{"formula": "an O vacancy with added 2 H near the interface of amorphous HfO2 on amorphous InGa3Zn2O8", "case": "2.5 Å into the amorphous InGa3Zn2O8 from interface 1", "xc": "TASK", "remark": "one site in one model; one charge is only metastable; includes a wider rearrangement of the stack; the same calculation in HSE06 missed its lab check", "E_t − E_v (+2/+1), a-InGa3Zn2O8 [eV]": 3.96}
{"formula": "V_O with added H near the a-Al2O3/a-InGa3Zn2O8 interface", "case": "d_int = 1.1 Å (in a-InGa3Zn2O8, from interface #1)", "xc": "TASK", "remark": "one site in one model; a metastable level in HSE06; the passivant doesn't stay bonded at the defect; includes a wider rearrangement of the stack; the same calculation in HSE06 missed its lab check", "E_t − E_v (+2/+1), a-InGa3Zn2O8 [eV]": 1.17}